{"compound": "bixbyite Sc2O3", "system": "carbon diffusing interstitially, 2- charge state", "method": "CCSD(T) embedded in RPA+", "remark": "this method missed its lab check", "migration energy for three-dimensional diffusion [eV]": 1.78}
{"compound": "wolframite-type MgMoO4", "space_group": "P2/c", "system": "substitutional chlorine impurity at the oxygen site (ClO), 4g site at (0.28, 0.39, 0.06)", "method": "r2SCAN with HSE06 band edges", "remark": "further charges may be stable", "unpaired-electron count n_unp at a net charge of +1": 0.00, "unpaired-electron count n_unp at a net charge of 0": 1}
{"compound": "Sr2ScSbO6", "space_group": "P21/c", "system": "(010) face, 2 O termination above Sr2ScSbO2, from the bulk band edges", "method": "r2SCAN meta-GGA", "valence band maximum below the vacuum level [eV]": 6.81}
{"compound": "YAlGe", "space_group": "Cmcm", "system": "(010) surface, ending in half a plane of Al over Ge", "method": "r2SCAN meta-GGA", "E_vac − E_F [eV]": 4.22}
{"compound": "Eu2SiN3", "space_group": "Cmce", "system": "(010) face, Eu termination above N", "method": "r2SCAN meta-GGA", "magnetic moment within the atomic spheres of the uppermost Eu atoms [Bohr magnetons]": 6.48}
{"compound": "alpha-Al2O3", "space_group": "R-3c", "system": "interstitial copper atom complexed with a substitutional carbon impurity at the oxygen site (Cu_{i}–C_{O})", "method": "HSE06 hybrid DFT", "remark": "C_O–Cu_i(+7) may not be converged; the host may rearrange around C_O–Cu_i(+7); a level of C_O–Cu_i may be missing", "metastable transition level (7+/6+) above E_v [eV]": 1.17, "metastable transition level (7+/6+) below E_c [eV]": 6.93}
{"compound": "Ni5O6", "space_group": "C2/m", "system": "(131) face, O termination above Ni5O4", "method": "r2SCAN meta-GGA", "E_surf [J/m²]": 1.07}
{"compound": "CuInSiS4", "space_group": "I-4", "system": "(112) face, 2 S termination above S, from the bulk band edges", "method": "r2SCAN meta-GGA", "valence band maximum below the vacuum level [eV]": 6.39}
{"compound": "InAs2Se6", "space_group": "C2/c", "system": "(110) face, Se termination above As", "method": "r2SCAN+rVV10", "scalar surface stress ½ Tr f (positive if tensile) [N/m]": 0.0}
{"compound": "Ca5Ga6O14", "space_group": "Cmc21", "system": "O vacancy, site 8b at 0.16 0.15 0.91, in the growth that favours it most", "method": "r2SCAN with HSE06 band edges", "remark": "further charges may be stable", "charge-state +2 formation energy (E_F at the VB maximum) [eV]": -4.92, "charge-state +1 formation energy (E_F at the VB maximum) [eV]": -1.49, "charge-state 0 formation energy (E_F at the VB maximum) [eV]": 0.42}
{"compound": "L21 Co2ZnGe", "system": "(100) face, half a layer of ZnGe termination above 2 Co", "method": "r2SCAN meta-GGA", "Zn surface-atom displacement along the outward normal, referenced to the slab center [Å]": -0.07, "Ge surface-atom displacement along the outward normal, referenced to the slab center [Å]": -0.11}
{"compound": "ZnHCl", "space_group": "P21/c", "method": "HSE06 hybrid DFT", "calculated band gap of the monolayer [eV]": 5.46}
{"compound": "C11H10O3", "space_group": "P21", "system": "F on O's site, site 2a at 0.13 0.5 0.02", "method": "r2SCAN+rVV10 with HSE06 band edges", "unpaired-electron count n_unp at a net charge of +1": 0.00, "unpaired-electron count n_unp at a net charge of 0": 1}
{"compound": "low quartz (SiO2)", "system": "substitutional nitrogen impurity at the oxygen site complexed with a substitutional hafnium impurity at the silicon site (NO–HfSi)", "method": "r2SCAN meta-GGA", "remark": "the host may rearrange around Hf_Si–N_O(+4); Hf_Si–N_O(+4) may not be converged; Hf_Si–N_O(+3) may not be converged", "transition level (4+/3+) above E_v [eV]": -0.79}
{"compound": "CsTmZnSe3", "space_group": "Cmcm", "system": "substitutional nickel impurity at the zinc site (NiZn)", "method": "r2SCAN+rVV10 with HSE06 band edges", "unpaired-electron count n_unp at a net charge of +1": 3, "unpaired-electron count n_unp at a net charge of 0": 2, "unpaired-electron count n_unp at a net charge of -1": 1, "unpaired-electron count n_unp at a net charge of -2": 0.00}
{"compound": "Bi3SbO7", "space_group": "P-1", "system": "oxygen self-interstitial (O_{i}), in the growth limit that most favours this defect", "method": "r2SCAN with HSE06 band edges", "remark": "further charges may be stable", "formation energy with the Fermi level at midgap [eV]": 1.41}